| Crystal | Symmetry | Case | Theory | Remark | (+/0) defect level above the top of the valence band [eV] | (+/0) defect level below the bottom of the conduction band [eV] | (0/−) defect level above the top of the valence band [eV] | (0/−) defect level below the bottom of the conduction band [eV] |
|---|---|---|---|---|---|---|---|---|
| 3C-carborundum | F-43m, no. 216 | substitutional vanadium on the Si site | DD-RSH-CAM | less sure for a partly filled d or f shell; a lower state may be missing; this method missed its lab check | 1.10 | 1.34 | 1.91 | 0.53 |